Computed values

HfSn3S4Se2Te2, 2D form by DFT (PBEsol) (remark: doubtful: it includes the strain energy of another functional's geometry) → energy of mixing from Sn2S2SeTe and Hf2S2SeTe as such sheets 19.18 meV/atom